{"formula": "AgTe3", "sg": "No. 139", "xc": "r2SCAN+rVV10", "lowest bulk plasmon energy [eV]": 15.47}
{"formula": "LiMgPtSb", "sg": "No. 216", "xc": "r2SCAN", "lowest bulk plasmon energy [eV]": 16.08}
{"formula": "CaZn13", "sg": "No. 226", "xc": "r2SCAN", "lowest bulk plasmon energy [eV]": 11.43}
{"formula": "MgAuZn", "sg": "No. 63", "xc": "r2SCAN", "lowest bulk plasmon energy [eV]": 10.11}
{"formula": "Ti3C", "sg": "Immm", "xc": "r2SCAN", "lowest bulk plasmon energy [eV]": 14.99, "hyperbolic window width [eV]": 0.00}
{"formula": "Mn2CoB2", "sg": "No. 65", "xc": "r2SCAN", "lowest bulk plasmon energy [eV]": 22.41}
{"formula": "Ag2SbTe3", "sg": "No. 71", "xc": "r2SCAN+rVV10", "lowest bulk plasmon energy [eV]": 15.24, "hyperbolic window width [eV]": 0.10}
{"formula": "ordered Fe3Ge0.5Si0.5", "sg": "No. 123", "xc": "r2SCAN", "lowest bulk plasmon energy [eV]": 19.07, "hyperbolic window width [eV]": 0.00}